We ran DFT (PBEsol) on wurtzite-type GaN with scandium substituted on 41.7% of the cation sites ((0001) thin film under -3% biaxial strain, one quasirandom Ga28Sc20N48 supercell, monodomain state) (remark: not checked against measurements) and found that its piezoelectric stress coefficient e33 is 0.87 C/m², its piezoelectric stress coefficient e31 is -0.63 C/m², its piezoelectric stress coefficient e15 is -0.43 C/m² and its clamped-film piezoelectric coefficient e31,f is -1.06 C/m².
When polar Pca2₁ ZrO2 containing Nd on 6.25% of cation sites together with compensating O-site vacancies on 1.56% of O sites (no applied stress, random alloy modelled by one Zr30Nd2O63 SQS, single-domain, axis convention: 1 the longest axis, 3 parallel to P on the fluorite-referenced branch) is calculated with r²SCAN+rVV10 (remark: not checked against measurements), the piezoelectric stress coefficient e33 is -1.73 C/m², the piezoelectric stress coefficient e31 is -1.54 C/m², the piezoelectric stress coefficient e32 is -1.93 C/m², the piezoelectric stress coefficient e15 is -0.24 C/m² and the piezoelectric stress coefficient e24 is 0.70 C/m².
When polar Pca2₁ Hf0.5Zr0.5O2 containing Al on 6.25% of cation sites together with compensating O-site vacancies on 1.56% of O sites ((001)-oriented film, ε = -2% (biaxial), one Hf15Zr15Al2O63 special quasirandom structure, monodomain, x1 along the long cell axis, x3 along P referenced to fluorite) is calculated with r2SCAN meta-GGA (remark: not checked against measurements), the piezoelectric stress coefficient e33 is -0.67 C/m², the piezoelectric stress coefficient e31 is -1.19 C/m², the piezoelectric stress coefficient e32 is -1.57 C/m², the piezoelectric stress coefficient e15 is -0.20 C/m² and the piezoelectric stress coefficient e24 is 0.99 C/m².
When Y-doped polar orthorhombic (Pca2_1) Hf0.5Zr0.5O2 with Y on 6.25% of cation sites, compensating vacancies on 1.56% and uncompensated vacancies on 1.56% of the O sites (no applied stress, random alloy modelled by one Hf15Zr15Y2O62 SQS, single-domain, axis convention: 1 the longest axis, 3 parallel to P on the fluorite-referenced branch) is calculated with r2SCAN meta-GGA (remark: not checked against measurements), the piezoelectric stress coefficient e33 is -1.39 C/m², the piezoelectric stress coefficient e31 is -1.52 C/m², the piezoelectric stress coefficient e32 is -1.54 C/m², the piezoelectric stress coefficient e15 is -0.26 C/m² and the piezoelectric stress coefficient e24 is 0.58 C/m².
We ran DFT-LDA on wurtzite-type GaN with dysprosium substituted on 33.3% of the cation sites (single-domain, fully relaxed Ga32Dy16N48 supercell, one special quasi-random structure) (remark: not checked against measurements) and found that its piezoelectric stress coefficient e33 is 1.80 C/m², its piezoelectric stress coefficient e31 is -0.66 C/m², its piezoelectric stress coefficient e15 is -0.35 C/m² and its clamped-film piezoelectric coefficient e31,f is -1.66 C/m².
We ran HSE06 hybrid DFT on polar orthorhombic (Pca21) HfO2 with Te on 3.12% of the cation sites (stress-free, one quasi-random Hf31TeO64 cell, single domain, axis 1 the long one and 3 along the polarization as counted from fluorite) (remark: not checked against measurements) and found that its piezoelectric stress coefficient e33 is -1.13 C/m², its piezoelectric stress coefficient e31 is -1.84 C/m², its piezoelectric stress coefficient e32 is -1.30 C/m², its piezoelectric stress coefficient e15 is -0.31 C/m² and its piezoelectric stress coefficient e24 is 0.53 C/m².
We ran r²SCAN+rVV10 on polar Pca2₁ Hf0.25Zr0.75O2 containing Sc on 6.25% of cation sites together with compensating O-site vacancies on 1.56% of O sites (no applied stress, random alloy modelled by one Zr23Hf7Sc2O63 SQS, single-domain, axis convention: 1 the longest axis, 3 parallel to P on the fluorite-referenced branch) (remark: not checked against measurements) and found that its piezoelectric stress coefficient e33 is -1.38 C/m², its piezoelectric stress coefficient e31 is -1.35 C/m², its piezoelectric stress coefficient e32 is -1.63 C/m², its piezoelectric stress coefficient e15 is -0.20 C/m² and its piezoelectric stress coefficient e24 is 0.68 C/m².
We ran r2SCAN meta-GGA on wurtzite-type ZnO with strontium substituted on 8.33% of the cation sites (single-domain, fully relaxed Zn44Sr4O48 supercell, one special quasi-random structure) (remark: not checked against measurements) and found that its piezoelectric stress coefficient e33 is 1.31 C/m², its piezoelectric stress coefficient e31 is -0.61 C/m², its piezoelectric stress coefficient e15 is -0.48 C/m² and its clamped-film piezoelectric coefficient e31,f is -1.34 C/m².